DFT results

Ca2TiSiO6 (space group P4/mmm)
functional: RPBE
remark: doubtful: it includes the strain energy of another functional's geometry
heat of formation: -2.66 eV per atom

Ag6AlBi (space group Pmm2), +1.5% axial strain in the [010] direction
functional: DFT (PBE)
longest Al bond length in the first coordination shell: 3.317 Å